DFT results

At the hybrid DFT (HSE06) level, trigonal In₂Al₄N₅As in P3m1, trigonal (keeping the Ga₂Al₄N₅As lattice) shows a computed energy band gap of 0.00 eV. At the HISS level, CaCoGe in Pnma (at 6 GPa) shows a computed energy band gap of 0.00 eV.